First-principles data

A surface Mo atom (bonded to O and 10 Mo, and to 2 Si of the adsorbate; 1.0 Å below the adsorbate-free surface's top heavy atom) beside intact adsorbed Si2H6 on Mo(110) with half a monolayer of O adsorbed at three-fold hollows in a (2×1) pattern (surface coverage 0.89 nm⁻²) was studied in r2SCAN on r2SCAN+rVV10 geometries (remark: partly dissociated, with a bond stretched by over 18%), where its initial-state Bader charge of Mo (no core hole) equals 0.43 e and its net Bader charge of the core-ionized molybdenum atom, core-hole charge included equals -0.08 e.